| crystal | system | functional | remark | ΔE_rxn (separated reactants → separated products) [eV] |
|---|---|---|---|---|
| clean Ru(0001) | reaction [C4H7O]* + Ru(dmbd)(CO)3 → [C4H7O]Ru(dmbd)(CO)2* + CO (Ru(dmbd)(CO)3 = tricarbonyl(2,3-dimethylbutadiene)ruthenium) at a full inhibitor layer of butanal (bound by butanal → C4H7O* + ½ H2; 3.8 per nm²), 1.57 nm² cell | r2SCAN+rVV10 | not checked against measurements; a spectator ligand has slipped on or left its metal | 2.25 |